Computed values

| Formula | Symmetry | Case | Method | Remark | Result |
|---|---|---|---|---|---|
| Pt2SiGe | No. 26 | - | r²SCAN | - | density of states within about 0.4 eV of the Fermi level 0.245 states/eV per atom |
| V2AlO4 | Imma | - | PBEsol | - | density of states within about 0.4 eV of the Fermi level 0.483 states/eV per atom; spin polarisation near the Fermi level 88.81 %; largest spin moment on one atom 1.806 μB |
| TaSnS2Se2 | No. 6 | point defect Cl_{S} (next to 2 Sn and 1 Ta), 1 in 8 | PBE+D3(BJ) | - | density of states within about 0.4 eV of the Fermi level 0.315 states/eV per atom |
| SrCd | No. 221 | - | WC+SOC | - | density of states within about 0.4 eV of the Fermi level 0.708 states/eV per atom |
| LaPd2Ge2 | No. 139 | point defect Sr_{La}, 1 in 5 | PBE | - | density of states within about 0.4 eV of the Fermi level 0.603 states/eV per atom |
| Ca2ZnGeSi2 | No. 25 | point defect Al_{Zn}, 1 in 4 | PW91 | - | density of states within about 0.4 eV of the Fermi level 0.363 states/eV per atom |
| Fe3CoNi8 | Pmmm | Al substituting for Ni (site 2 of 5), 6.25% Al | vdW-DF-cx | - | density of states within about 0.4 eV of the Fermi level 0.862 states/eV per atom; spin polarisation near the Fermi level -51.54 %; net spin moment of the cell 28.13 μB; largest spin moment on one atom 2.856 μB |
| In2GaSb3 | No. 156 | neutral point defect Cu_{i}, 24-atom cell | PBE | - | density of states within about 0.4 eV of the Fermi level 0.104 states/eV per atom |
| Co3Pd | P-6m2 | - | PBEsol | - | density of states within about 0.4 eV of the Fermi level 0.991 states/eV per atom; spin polarisation near the Fermi level -59.94 %; largest spin moment on one atom 1.720 μB |
| Al | Fm-3m | neutral Al vacancy, 27-atom cell | PBE+D3(BJ) | doubtful | density of states within about 0.4 eV of the Fermi level 0.369 states/eV per atom |
| Hf2AlRu3 | No. 164 | - | LDA | - | density of states within about 0.4 eV of the Fermi level 0.382 states/eV per atom |
| Ti4NbAl2C3 | No. 160 | - | r²SCAN | - | density of states within about 0.4 eV of the Fermi level 0.326 states/eV per atom |
| InAlAsSb | No. 160 | - | revTPSS | - | density of states within about 0.4 eV of the Fermi level 0.430 states/eV per atom |
| FeB-type TiSi | - | point defect Sc_{Ti}, 12.5% Sc | PBE | - | density of states within about 0.4 eV of the Fermi level 0.459 states/eV per atom |
| Ge5S7Se3 | No. 156 | point defect Cl_{S} (site 6 of 7), 14.3% Cl | PBE+D3(BJ) | - | density of states within about 0.4 eV of the Fermi level 0.247 states/eV per atom |
| C15 HfV2 | No. 227 | neutral point defect Hf_{V}, 24-atom cell | r²SCAN | - | density of states within about 0.4 eV of the Fermi level 1.807 states/eV per atom |
| Ag6AlBi | No. 25 | - | PBE | - | density of states within about 0.4 eV of the Fermi level 0.279 states/eV per atom |
| LaRu2Si2 | No. 139 | - | LAK | - | density of states within about 0.4 eV of the Fermi level 0.442 states/eV per atom |
| Ta5WC6 | No. 65 | - | PBE | - | density of states within about 0.4 eV of the Fermi level 0.349 states/eV per atom |
| GeGa2Sb2Te7 | No. 156 | point defect Pb_{Ga} (site 1 of 2), 1 in 8 | rVV10 | - | density of states within about 0.4 eV of the Fermi level 0.448 states/eV per atom |
| AlB2 | No. 191 | point defect Hg_{Al}, 1 in 8 | PBEsol | - | density of states within about 0.4 eV of the Fermi level 0.150 states/eV per atom |
| NiAs-type PtBi | - | - | PBEsol | doubtful | density of states within about 0.4 eV of the Fermi level 0.567 states/eV per atom |
| CoNi3Si4 | No. 6 | point defect Fe_{Co}, under +2% of biaxial strain in the (100) plane (on the ordered crystal's own axes), 1 in 4 | LDA | - | density of states within about 0.4 eV of the Fermi level 0.326 states/eV per atom |
| Fe3PtNi8 | Pmmm | - | LDA (VWN) | - | density of states within about 0.4 eV of the Fermi level 0.956 states/eV per atom; spin polarisation near the Fermi level -52.95 %; largest spin moment on one atom 2.811 μB |
| Fe4O3F5 | No. 38 | neutral point defect V_{O} (site 3 of 3), 24-atom cell | LAK | - | density of states within about 0.4 eV of the Fermi level 0.341 states/eV per atom; spin polarisation near the Fermi level -5.96 %; net spin moment of the cell 0.800 μB; largest spin moment on one atom 3.944 μB |
| La2Mn3Ir3Ge4 | No. 10 | point defect In_{Ge}, 25% In | PBEsol | - | density of states within about 0.4 eV of the Fermi level 0.678 states/eV per atom; spin polarisation near the Fermi level -39.79 %; net spin moment of the cell 7.585 μB; largest spin moment on one atom 2.725 μB |
| Li2VCoP2 | No. 115 | - | PBE | - | density of states within about 0.4 eV of the Fermi level 0.637 states/eV per atom; spin polarisation near the Fermi level 6.15 %; highest zone-centre vibration of the computed cell 402.9 cm⁻¹; largest spin moment on one atom 0.653 μB |
| B2 RuAl | No. 221 | neutral point defect Al_{Ru}, 32-atom cell | r²SCAN | - | density of states within about 0.4 eV of the Fermi level 0.589 states/eV per atom |
| TiWS2Se2 | - | sheet | optB86b-vdW | - | density of states within about 0.4 eV of the Fermi level 0.470 states/eV per atom |
| LiIrGa2 | I4/mmm | Pd substituting for Ir, under +1.5% of biaxial strain in the (001) plane, 12.5% Pd | LDA | - | density of states within about 0.4 eV of the Fermi level 0.377 states/eV per atom |
| Sn3Ge3Si2 | No. 42 | - | PBEsol | - | density of states within about 0.4 eV of the Fermi level 0.049 states/eV per atom; highest zone-centre vibration of the computed cell 353.0 cm⁻¹; energy of mixing from Ge3Si and Sn3Si in the P-4m2 structure 23.85 meV/atom |
| ScHfSi | P63/mmc | neutral Hf vacancy, 36-atom cell | PBE | - | density of states within about 0.4 eV of the Fermi level 0.838 states/eV per atom |